First-principles data

Calculations on a ruthenium-on-magnesium substitution in ZnMgSe<sub>2</sub> (P-4m2) (atomically ordered alloy) with DD-RSH-CAM yield a highest stable charge q of 2 e and a q<sub>min</sub> (lowest stable charge state) of -1 e.

With TASK, we obtain for a Si vacancy near the interface of nitrided SiO<sub>2</sub> on the polar faces of 4H-SiC (3.8 Å into the 4H-SiC from interface 2, the C face, (000-1), of 4H-SiC against nitrided SiO2, at a site bonded to 4 C) (remark: one site in one model; a metastable level in HSE06; the defect moves or rebonds away from this site; the same calculation in HSE06 missed its lab check) a trap energy E<sub>T</sub> − E<sub>V</sub> for the 0/-1 transition, with E<sub>V</sub> of 4H-SiC of 0.87 eV.

Calculations on tetragonal (P42/nmc) ZrO2 with Sc on 6.25% of the cation sites and Cl on 3.12% of the anion sites (stress-free, one quasi-random Zr30Sc2O62Cl2 cell) with hybrid DFT (HSE06) (remark: the same calculation in r2SCAN+rVV10 missed its lab check; the tetragonal cell is distorted, and is tetragonal only on average; linear only in small fields; functionals disagree widely) yield a one third of the trace of the static dielectric tensor at fixed strain of 33.2, a minimum principal static dielectric constant (clamped, constant strain) of 19.8, an ε<sub>2</sub>^S (static, ε<sub>1</sub>^S ≤ ε<sub>2</sub>^S ≤ ε<sub>3</sub>^S, principal values) of 38.4 and an ε<sub>max</sub>^S (static, largest principal value) of 41.4.

Calculations on an O atom (bonded to 1 Ga and 3 Zn; 2.51 Å from the defect) at interstitial H (charge +1; as a hydroxyl; nearest metals Zn at 2.5 Å, Zn at 2.5 Å, Zn at 2.5 Å, Zn at 2.8 Å and Zn at 2.8 Å) in amorphous oxide of Ga and Zn in the atomic ratio 1:2 with LAK on r2SCAN geometries (remark: such values missed their lab check; a learned potential made the glass) yield an oxygen-17 quadrupolar coupling C_Q of -2.62 MHz.

With r2SCAN+rVV10, we obtain for wurtzite AlN with Zn on 16.7% of the cation sites and Ti on 16.7% of the cation sites ((0001) film at +2% biaxial strain, one quasi-random Al32Zn8Ti8N48 cell, lowest unconstrained path found for polarization reversal in 48 formula units) a saddle-point volume per cation site of 22.40 Å³, a c/a (TS) of 1.539 and a calculated E<sub>gap</sub> (at the transition state) of 1.03 eV.

Calculations on an O atom (bonded to 4 Zn; 2.20 Å from the defect) at interstitial H (charge +1; as a hydroxyl; nearest metals Zn at 2.3 Å, Zn at 2.5 Å, Zn at 2.5 Å, Zn at 2.6 Å and Zn at 2.7 Å) in amorphous oxide of Ga and Zn in the atomic ratio 1:5 with LAK on r2SCAN geometries (remark: such values missed their lab check; a learned potential made the glass) yield an oxygen-17 quadrupolar coupling C_Q of -1.56 MHz.

Calculations on an O atom (neighbours Ga at 1.79 Å (which has 3 O), Ga at 1.84 Å (5 O), Ga at 2.22 Å (5 O); 4.27 Å from the defect) at an O vacancy holding one H (charge 0; as H on metal; the missing O was bonded to 4 Ga; nearest metals Ga at 1.9 Å, Ga at 2.1 Å, Ga at 2.5 Å, Ga at 2.5 Å and Ga at 2.6 Å) in amorphous oxide of In and Ga in the atomic ratio 1:5 with LAK on r2SCAN geometries (remark: not checked against measurements; a learned potential made the glass; it may ionize in a larger cell; this form is never the stable one in HSE06) yield a contact hyperfine parameter for O-17 of -79.9 MHz, a smallest-magnitude principal value of the ¹⁷O hyperfine tensor of -69.9 MHz, an intermediate-magnitude principal value of the ¹⁷O hyperfine tensor of -70.3 MHz and a principal ¹⁷O HFCC (largest in magnitude) of -99.4 MHz.

Calculations on a Ge DB (three Ge back bonds) with the DB atom replaced by B near the Al<sub>2</sub>O<sub>3</sub>/Ge(001) interface (at a depth of 0.5 Å in Ge, measured from interface 2 between its lower (001) face and Al<sub>2</sub>O<sub>3</sub>) with TASK (remark: one site in one model; the same calculation in HSE06 missed its lab check) yield a thermodynamic charge-state transition energy (0/-1) from the top of the germanium valence band of 0.41 eV.

Calculations on the reaction cyclo[CCCHCHCH]* → CCHCHCHC* on Al-terminated D023-ZrAl3(110) with RPBE//rev-vdW-DF2 yield an energy barrier for the surface reaction from the adsorbed initial state of 0.95 eV.

Calculations on a defect pair of a lanthanum-on-zirconium substitution and a nitrogen-on-oxygen substitution in ZrHfO<sub>4</sub> (Pc) (polar orthorhombic phase, Hf and Zr in alternate (001) planes, charge +2, on the O site with 2 Hf at 2.04 to 2.13 Å and 1 Zr at 2.17 Å, atom: O with 1 N at 1.48 Å, 2 Hf at 2.11 to 2.78 Å and 1 Zr at 2.35 Å, 1.5 Å from the defect) with PBEsol ΔSCF on r2SCAN geometries (remark: such values missed their lab check) yield an O 1s core-level shift relative to the same site in the perfect crystal of 2.57 eV and an O 1s core-level binding energy shift relative to the average over O sites in the perfect crystal of 2.34 eV.

Calculations on the reaction Ni(Cp)* → Ni(cyclo[CCHCHCHCH])* + H* on Si-terminated NiSi2(111) precovered with 15.6 Ni per nm² (periodic surface cell of 1.15 square nanometres) with harmonic transition-state theory on optB88-vdW//rev-vdW-DF2 (remark: the same calculation in rev-vdW-DF2 missed its lab check on clean surfaces' barriers) yield a log10(k<sub>f</sub>/s⁻¹) at 200 °C of 3.1, a log10(k<sub>f</sub>/s⁻¹) at 300 °C of 4.7, a log10(k<sub>f</sub>/s⁻¹) at 400 °C of 5.9 and a log10 of the backward rate constant in site⁻¹ s⁻¹ at 300 °C and unit coverages of 11.9.

Calculations on a free-standing (010) film of 10 cation layers cut from θ (C2/m) Al2O3 (indexed on a 11.8 × 2.9 × 5.6 Å cell, with 6 H2O taken up on each face per 64 Å² cell) with r2SCAN+rVV10 (remark: not checked against measurements) yield a surface stress f along the 5.61 Å cell axis (f > 0 for tension) of -0.74 N/m, a surface stress component perpendicular to the 5.61 Å axis (positive in tension) of -0.82 N/m and a shear surface stress along the 5.61 Å cell edge (absolute value) of 0.36 N/m.

Calculations on the band of the Mo-F stretch of F bonded to Mo (one mode per cell) at the reacting site after the step MoF6 → MoF5* + F* on W(110) with no preadsorbed species (slab model with a cell area of 1.1 nm²) with r2SCAN+rVV10 (remark: such values missed their lab check in r2SCAN+rVV10; the product may have lower forms) yield a harmonic frequency of 626 cm⁻¹.

Calculations on an O atom (bonded to 3 In and 1 Zn at 1.94 to 2.29 Å) in a-In–Ga–Zn–O with cation ratio In:Ga:Zn = 5:1:3 (non-defective cell, melt-quench realization 6) with LAK on r2SCAN geometries (remark: such values missed their lab check; a learned potential made the glass) yield an oxygen-17 quadrupolar coupling C_Q of 2.35 MHz.

Calculations on a defect pair of a titanium-on-magnesium substitution and a magnesium vacancy in MgO (Fm-3m) (charge -2, spin 1, about C2v symmetry, nucleus: O with 4 Mg at 1.98 to 2.06 Å and 1 Ti at 2.09 Å, 2.09 Å from the atom with the most spin, mean of 2 alike) with DD-PBE0 on HSE06 geometries yield an isotropic hyperfine parameter a for ¹⁷O of 1.88 MHz, an electron–nuclear dipolar coupling constant T for ¹⁷O (A∥ = A<sub>iso</sub> + 2T) of -2.22 MHz, a ¹⁷O C<sub>Q</sub> of 0.95 MHz and a Voronoi atomic spin population ρ of 0.034 electrons.

With r2SCAN+rVV10, we obtain for a Pca2_1 Hf<sub>0.5</sub>Zr<sub>0.5</sub>O<sub>2</sub>(111) ferroelectric capacitor with Pt(111) electrodes under short-circuit boundary conditions (6 cation planes thick, ordered alloy, fcc Pt strained to fit the film, abrupt single-domain model, polarization counted from cubic fluorite, polarized from bottom to top, with one O vacancy just under cation plane 6 from the bottom (by its place in the cubic fluorite), on a site that is threefold in the bulk, one per 45 Å², neutral cell) (remark: not checked against measurements; an electrode reconstructed; the vacancy moved to another sort of site, and these values are for that one) a formation energy of a vacancy with respect to O<sub>2</sub> at 0 K, without correction of 2.88 eV, a defect-induced Bader electron gain of the bottom electrode's own atoms of 0.01 and a net electrons gained by the top electrode's host atoms from the defect (QTAIM) of 0.92.

Calculations on one HF molecule in non-crystalline SiOₓ of composition x = 1.5 (Si<sub>44</sub>O<sub>66</sub> cell) (at one cell's bottleneck, in a ring of 7 Si and 5 O atoms, centred 2.16 Å from the nearest atom of the undisturbed glass, closest contact H to O 1.61 Å) with PBE0-D3(BJ) on r2SCAN+rVV10 geometries (remark: not checked against measurements; the glass is a bond-switching model) yield an E<sub>a</sub> for permeation (highest transition state on the easiest route through the glass vs. the free gas) of 0.15 eV and an energy barrier for diffusion along the easiest path through the glass (highest point minus lowest-energy site) of 0.64 eV.

With HSE06 (relaxed in HSE06) + transition-state theory with r2SCAN prefactors, we obtain for O vacancy in amorphous In–Ga–Zn–O with a cation ratio In:Ga:Zn of 1:3:2 (168-atom supercell, sample 3) (remark: a learned potential made the glass; not checked against measurements) a base-10 logarithm of the defect diffusivity in cm²/s at 100 °C in the +2 charge state of -18.8, a base-10 logarithm of the defect diffusivity in cm²/s at 200 °C in the +2 charge state of -15.1, a base-10 logarithm of the defect diffusivity in cm²/s at 300 °C in the +2 charge state of -12.8 and a base-10 logarithm of the defect diffusivity in cm²/s at 400 °C in the +2 charge state of -11.2.

Calculations on Cl(ads) on CoSi<sub>2</sub>(111) (Si termination, PF<sub>3</sub> precoverage 1.8 nm⁻²) (periodic surface cell of 1.12 square nanometres) with RPBE//rev-vdW-DF2 (remark: the same calculation in rev-vdW-DF2 missed its lab check on clean surfaces) yield a binding energy to the surface (negative if bound) of -2.74 eV and a ΔE<sub>ads</sub> relative to the clean surface (positive = weaker adsorption) of 0.01 eV.

With RPBE on rescaled r2SCAN geometries, we obtain for I trapped at a vacancy of C in TaC (Fm-3m) (I coordination: 6 Ta + 12 C, vacancy E<sub>f</sub> included, I ref.: HI with H<sub>2</sub> evolved, C ref.: pure element) (remark: not checked against measurements; the small cell strains the trapped impurity, raising its energy) a solution energy without ZPE correction of 9.45 eV and a solution energy E<sub>sol</sub> with r²SCAN ZPE of 9.49 eV.

With rev-vdW-DF2, we obtain for an ordered monolayer of the carboxylic acid C9H18O2 (R-COOH → RCOO* + H*, R = octyl, H* on a surface anion) on unpassivated (0001) face of hexagonal La<sub>2</sub>O<sub>3</sub> (molecular coverage 3.74 nm⁻², 2 per periodic cell) (remark: this kind of calculation missed its lab check; includes a rearrangement of the surface) a coating thickness t (highest atom of the surface before coating to highest atom of the monolayer, H ignored) of 8.2 Å.

Calculations on Al-doped ZnTe (F-43m, 5.6×10²⁰ cm⁻³, 3.12% of Zn sites substituted) (regular array of uncharged dopant atoms, r2SCAN+rVV10-optimized cell of the undoped host, spin-orbit effects omitted) with DFT (r2SCAN) (remark: not checked against measurements; the sampled k-points may miss some valleys) yield an E<sub>F</sub> − E<sub>C</sub> (undoped host with the same number of electrons in jellium) of 0.576 eV.

With HSE06 (partly with r2SCAN force constants) + T-matrix and Boltzmann transport, we obtain for Sb on Te's site in ZnTe (F-43m) (charge -1, no free-carrier scattering, 1e20 defects/cm³) (remark: the same calculation in r2SCAN missed its lab check on dopants that give free carriers; the defect's scattering is probably a little low; the change in the bonds probably reaches beyond the atoms calculated) a ⟨τ<sub>ph</sub>-def⁻¹⟩ at 0.5 THz (IFC perturbation only) of 0.0047 ns⁻¹, a ⟨τ<sub>ph</sub>-def⁻¹⟩ at 1 THz (IFC perturbation only) of 0.28 ns⁻¹, a ⟨τ<sub>ph</sub>-def⁻¹⟩ at 1.5 THz (IFC perturbation only) of 9.6 ns⁻¹ and a ⟨τ<sub>ph</sub>-def⁻¹⟩ at 2 THz (IFC perturbation only) of 7.3 ns⁻¹.

Calculations on an H atom (neighbours In at 1.84 Å (which has 4 O), In at 2.31 Å (5 O); nearest O at 2.52 and 2.80 Å) at an O vacancy holding two H (charge 0; as two H on metals; the missing O was bonded to 2 In and 1 Ga; nearest metals In at 1.8 Å, In at 2.1 Å, Ga at 2.9 Å, In at 3.2 Å and In at 3.5 Å) in amorphous In-Ga-Zn oxide (In:Ga:Zn = 10:1:1) with LAK on r2SCAN geometries (remark: such values missed their lab check, which had only other elements; a learned potential made the glass) yield a ²H quadrupole coupling constant C_Q of 0.039 MHz and an EFG asymmetry parameter η of 0.42.

Calculations on the reaction Mo(NH3)(PF3)3* → Mo(NH3)(PF3)2* + PF3* on Mo/N-terminated β-Mo2N(001) with harmonic transition-state theory on r2SCAN+rVV10//rev-vdW-DF2 (remark: the same calculation in rev-vdW-DF2 missed its lab check on barriers; a lower path, on which other bonds change too, may exist; only an estimate, as no saddle converged) yield a log10(k<sub>f</sub>/s⁻¹) at 200 °C of 6.6, a log10(k<sub>f</sub>/s⁻¹) at 300 °C of 7.7, a log10(k<sub>f</sub>/s⁻¹) at 400 °C of 8.4 and a log10 of the backward rate constant in site⁻¹ s⁻¹ at 300 °C and unit coverages of 3.6.

Calculations on interstitial Fe in zinc-blende GaAs (F-43m) (charge +2, spin 2, about C3v symmetry, nucleus: Ga with 4 As at 2.43 to 2.55 Å, 5.02 Å from the atom with the most spin, mean of 3 alike) with hybrid DFT (HSE06) (remark: the isotropic part lacks core polarization) yield an isotropic hf interaction constant a of ⁶⁹Ga of 3.34 MHz and a ⁶⁹Ga anisotropic hyperfine parameter b (A∥ = a + 2b) of 1.70 MHz.

With RPBE + defect scattering theory, we obtain for an added Si atom in Ni2Al3 (P-3m1) (having taken the site of one Al, which it pushed off) (remark: not checked against measurements; less reliable, as a host atom has left its site) a Δρ<sub>0</sub>,avg/c in the dilute limit of 6.86 μΩ cm per at.%.

Calculations on a Si dangling bond (backed by two Si and one O) near the interface of SiO2 on Si0.75Ge0.25(001) strained to Si (0.7 Å into the Si0.75Ge0.25 from interface 2, total charge +1, reaction: Si-H → H in one of that atom's back bonds) with DFT (r2SCAN) (remark: one path at one site in one model; the end is hardly a minimum; only H's modes are counted, with one too many at the saddle; the same calculation in HSE06 missed its lab check) yield a vibrational zero-point term in the forward activation barrier for ¹H of -0.057 eV, a ΔZPE of the forward barrier for D of -0.040 eV, a ΔZPE of the reverse barrier with hydrogen of -0.014 eV, a ΔE<sub>ZPE</sub>,rev (D) of -0.010 eV, a ΔZPE of reaction for H of -0.043 eV and a zero-point vibrational energy (ZPVE) correction to the energy of reaction, deuterium case of -0.030 eV.

With r2SCAN+rVV10, we obtain for free-standing monolayer 1H-MoS2 with a vacancy of one Mo and all its six S neighbours (periodic sheet of 74 atoms per cell) a net magnetic moment of 6 μ_B, a radius of the widest straight channel through the sheet (to the nuclei) of 3.09 Å and a largest displacement of an atom as the defect relaxes of 0.31 Å.

With DFT (PBEsol), we obtain for layered hexagonal ZnS doped with 25 cat% Cd, held flat (fully relaxed Zn<sub>36</sub>Cd<sub>12</sub>S<sub>48</sub> supercell, one special quasi-random structure) (remark: not checked against measurements) an a-axis length of 4.045 Å and a c of 5.712 Å.

With DFT (r2SCAN), we obtain for P on Si's site near the interface of SiO2 on Si(001) (model 3) (0.3 angstroms inside the silicon from interface 1) (remark: one site in one model; shallow levels aren't counted) a most stable defect charge state with the Fermi energy at the top of the silicon valence band of 1 e and a most stable charge state for a Fermi level at the Si conduction-band edge of 0.00 e.

Calculations on an N atom (in a molecule with no bond to the surface; bonded to H, N and C; accepting an H bond from O) of intact adsorbed tBuNHNH2 on α-cristobalite SiO<sub>2</sub>(101) surface with 4.9 single silanol groups per nm² (adsorbed at an areal density of 0.61/nm²) with HSE06 ΔSCF on r2SCAN+rVV10 geometries (remark: its lab check passed, but had no case like this) yield a binding energy E<sub>b</sub> of the nitrogen 1s level with respect to the vacuum level of the surface without adsorbates (calibrated to one measured line) of 406.10 eV.